r2SCAN+rVV10 run on Sn2ZrS3Te3 [No. 156], -0.8% uniaxial strain along [11-20] finished: volume = 27.4 Å3/atom